DFT results

Task: estimate the ωB97M-V//r2SCAN+rVV10 result for the ligand transfer F* + TiCl4 → Cl* + TiFCl3, which hands Cl to a top Ti atom (originally bonded to 4 O and 2 F) on fluorinated anatase TiO2(101), with 10.3 F per nm² (1.16 nm² cell) (remark: r2SCAN+rVV10 missed its lab check on barriers; a lower path may exist).
Answer: reaction barrier with respect to the adsorbed reactant 0.85 eV, energy of the TS referenced to the separated reactants 0.45 eV, reverse barrier height referenced to the adsorbed products 0.85 eV and overall energy barrier, desorption included (largest energy rise from any state to any later state) 0.85 eV